Simulation summary

When Mg3SeTe2 (space group P-3m1) is calculated with PET-OMAD-S (machine-learned potential), the lowest ω_opt(Γ) (< 0 if imaginary) is 63.95 cm^-1.
We ran r²SCAN on Y4Hf3Si3O18 (space group Cm) (lattice fixed to that of Y4Hf3Ti3O18) and found that its electron band mass is 1.15 m_e.